Computed values

crystal; space group; case; method; remark; result
MgLaNO(100) slab; Pca2₁; thickness t = 14.2 Å; HISS; -; theoretical band gap 2.9 eV
Ag4AlGa3S8; C2; -; rMS-RPBEl; -; mean electron effective mass 0.19 electron masses
Ti₂VCN₂; I4mm; neutral missing vanadium atom (Va_V), 30 atoms per supercell, pure elements as reference; HSE06; doubtful: it includes the strain energy of another functional's geometry; formation energy 1.9 eV
Li₂PbGeSe₄(100) slab; I4̄2m; thickness t = 10.3 Å; PBEsol; -; ionization potential 5.8 eV